Calculated properties

non-crystalline In-Ga oxide of metal composition In:Ga = 1:2, O atom (bonded to 2 In and 1 Ga; 3.01 Å from the defect) at an O vacancy (charge +2; the missing O was bonded to 2 In and 1 Ga; nearest metals In at 1.6 Å, Ga at 2.6 Å, In at 2.6 Å, Ga at 3.1 Å and Ga at 3.6 Å) by LAK on r2SCAN geometries (remark: such values missed their lab check; a learned potential made the glass; includes a lasting rearrangement of the glass) -> ¹⁷O quadrupole coupling C_Q (eQV_zz/h) 5.86 MHz
In_i in amorphous Zr2Al2O7, charge +3, Fermi level at mid-gap, mean over cells' lowest sites by PBEsol on r2SCAN geometries (remark: not checked against measurements; a learned potential made the glass) -> solution energy referenced to bulk In 0.67 eV, dissolution energy with respect to a free In atom -2.05 eV
lone Y ad-atom on Cu(100) by r2SCAN+rVV10 (remark: this method missed its lab check on barriers) -> E_a for hopping along the fast-diffusion direction 0.273 eV
clean m-WO3(001) surface with an adsorbed Co_2 cluster, unreacted with the surface by DFT (PBEsol) (remark: the same calculation in r2SCAN+rVV10 missed its lab check; an atom lies within the surface) -> energy of the heaped or upright form relative to the flat-lying form -0.21 eV
glassy Hf2Si2O5N2, reaction Hf-O + H2 → Hf-H + H-O of one molecule with one Hf-O bond, at one 2.17 Å bond picked as typical, with the attacked Hf bonded to 6 O and 1 N, and the leaving O to 1 Si and 2 Hf at angles of 98° and 121° to the bond by PBE0-D3(BJ) on r2SCAN+rVV10 geometries (remark: barely checked against measurements; a learned potential made the glass; other bonds change too; probably about 0.2 eV too low, to judge by coupled cluster on molecules; the search is unsure in glasses with a metal; the attacked bond doesn't fully break) -> energy of the activated complex relative to the free gas and the bare glass 1.70 eV
reaction HfCp2(NH)Cl* → HfCp2(NH)* + Cl* on Hf/N-terminated HfN(100) by harmonic transition-state theory on RPBE//rev-vdW-DF2 (remark: an adsorbate's ring lies on the surface, and has nearly left its metal) -> log10 k_b (s⁻¹ per site, unit coverages) at 300 °C 6.5
clean m-ZrO2(-111) surface with an adsorbed Mo_2 cluster, lowest form found, unreacted with the surface by HSE06+D3(BJ)//r2SCAN+rVV10 (remark: the same calculation in r2SCAN+rVV10 missed its lab check) -> average energy per atom needed to remove all atoms of the cluster from the surface to vacuum as free atoms 2.66 eV
monoclinic hafnium oxide, Li–In defect pair (Li_i–In_Hf), charge +1, spin 1/2, about C1 symmetry, nucleus: O with 3 Hf at 2.04 to 2.12 Å, 2.78 Å from the atom with the most spin by DD-PBE0 on HSE06 geometries -> ¹⁷O A_iso -3.76 MHz, A_dip(¹⁷O) (A∥ = A_iso + 2A_dip) -5.25 MHz, quadrupolar coupling constant χ of oxygen-17 0.67 MHz, spin density integrated over the atom's Voronoi cell 0.029 electrons